With r²SCAN + harmonic transition-state theory, we obtain for an unsaturated bond on a Si atom bonded to three C atoms, close to the interface of SiO2 on 4H-SiC(11-20) (0.8 Å into the 4H-SiC from interface 1, total charge +1, reaction: Si-H + H in a bond of the channel → bare Si + H2) (remark: one path at one site in one model; the bonds that change differ from those named; the H2 is bound to the site; may include a change elsewhere in the stack; only H's modes are counted; no tunnelling; the same calculation in HSE06 missed its lab check) a forward H/D kinetic isotope effect at 125 °C of 3.7, a forward H/D kinetic isotope effect at 400 °C of 2.3, a ratio of reverse rate constants for H and D, k_r(H)/k_r(D), at 125 °C of 2.2 and a ratio of reverse rate constants for H and D, k_r(H)/k_r(D), at 400 °C of 2.0.
With r²SCAN + harmonic transition-state theory, we obtain for an O vacancy near an interface of the HfO2/SiO2/Si(110) stack (2.0 Å into the amorphous SiO2 from interface 3, the second interface of SiO2 with HfO2, total charge +1, reaction: H in the O vacancy → the vacancy + H on a nearby anion) (remark: one path at one site in one model; only H's modes are counted, with one too many at the saddle; no tunnelling; not checked against measurements) a forward H/D kinetic isotope effect at 125 °C of 0.9 and a forward H/D kinetic isotope effect at 400 °C of 1.0.